DFT results

When H|Ge1Si1|H at −2.8% strain with 16.5×10¹² holes per cm² is calculated with VASP (PBE, rigid bands), the Stark contribution to the band-gap shift is 62 meV.
We ran VASP (PBE, rigid bands) on the CN–Si3–CH3 slab with −2.5% strain and electron doping of 1.2×10¹³ cm⁻² and found that its Stark contribution to the band-gap shift is -14 meV, its gate voltage is -2.23 V and its capacitive equivalent thickness is 1.76 nm.
When H|Ge2|CH3 at +3% strain with 7.5×10¹² electrons per cm² is calculated with r²SCAN, the Stark contribution to the band-gap shift is -20 meV, the gate voltage is 0.973 V and the capacitive equivalent thickness is 2.21 nm.
When CN|Si2|Br at +2% strain with 20×10¹² holes per cm² is calculated with our DFT code (LDA, charged gate), the Stark contribution to the band-gap shift is -28 meV, the gate voltage is -6.23 V and the capacitive equivalent thickness is 1.72 nm.
When CN|Si1Ge1|H at +0.15% strain with 17×10¹² electrons per cm² is calculated with r²SCAN, the Stark contribution to the band-gap shift is -30 meV, the gate voltage is -1.70 V and the capacitive equivalent thickness is 1.71 nm.
We ran our DFT code (LDA, charged gate) on Br|Ge2Si3|H with 12×10¹² electrons per cm² and found that its Stark contribution to the band-gap shift is 161 meV and its capacitive equivalent thickness is 1.57 nm.